DFT results

amorphous InGaZnO4 (a-InGaZnO4), O vacancy holding one H (charge 0; as H on metal; the missing O was bonded to 1 In, 1 Ga and 1 Zn; nearest metals Ga at 1.6 Å, In at 1.8 Å, Ga at 2.6 Å, Ga at 3.5 Å and Ga at 3.6 Å); DFT-r2SCAN (remark: not checked against measurements; a learned potential made the glass; the structure isn't a minimum in HSE06; this form is never the stable one in HSE06); standard deviation of the whole ESR pattern from In, Ga and H hyperfine splittings 217.8 mT; standard deviation of the whole ESR pattern from In, Ga and H hyperfine splittings (without the nucleus that adds most) 13.7 mT; participation ratio of the spin (as a share of a cell of about 170 atoms) 0.048